DFT results

## Y3PbC (space group Pm-3m)
DFT (PBE) results
formation energy: -0.59 eV per atom

## Fe2(SO4)2(OH)·H2O (space group P1)
r²SCAN+U results
magnetic moment: 0.00 μB per atom

## SmGeSb (space group Cmcm)
r2SCAN meta-GGA results
density: 7.59 g/cm³
energy above competing phases: 102 meV/atom
states at Fermi level: 0.29 per eV per atom

## Cs3In6Cl (space group Pm-3m)
HSE06 hybrid DFT results
theoretical band gap: 0.00 eV